Computed values

PBEsol (partly with r2SCAN force constants) + T-matrix and Boltzmann transport gives Sb on C's site in 4H-SiC (P63mc) (4H polytype, hexagonal (h) C site, neutral, 1 unpaired electron, 1e20 defects/cm³) (remark: the same calculation in r2SCAN missed its lab check; leaves out scattering by the defect's spin or reorientation; from a small supercell, whose images affect the defect strongly; sensitive to a small gap between the defect's levels) an average defect scattering rate of 2 THz phonons from the force-constant difference alone of 0.17 ns⁻¹, an average defect scattering rate of 3 THz phonons from the force-constant difference alone of 2.1 ns⁻¹, an average defect scattering rate of 4 THz phonons from the force-constant difference alone of 24 ns⁻¹, an average defect scattering rate of 6 THz phonons from the force-constant difference alone of 81 ns⁻¹, an average defect scattering rate of 8 THz phonons from the force-constant difference alone of 130 ns⁻¹ and an average defect scattering rate of 12 THz phonons from the force-constant difference alone of 110 ns⁻¹.

r2SCAN + T-matrix and Boltzmann transport predicts that the B_Ga defect in indium gallium zinc oxide (ZnInGaO4) (No. 160) (ordered structure, neutral charge state, defect concentration 1×10²⁰ cm⁻³) (remark: this method missed its lab check; the real, disordered material conducts heat much less well) has an average defect scattering rate of 0.5 THz phonons from the force-constant difference alone of 0.020 ns⁻¹, an average defect scattering rate of 1 THz phonons from the force-constant difference alone of 0.25 ns⁻¹, an average defect scattering rate of 1.5 THz phonons from the force-constant difference alone of 1.4 ns⁻¹, an average defect scattering rate of 2 THz phonons from the force-constant difference alone of 8.1 ns⁻¹, an average defect scattering rate of 3 THz phonons from the force-constant difference alone of 57 ns⁻¹ and an average defect scattering rate of 4 THz phonons from the force-constant difference alone of 75 ns⁻¹.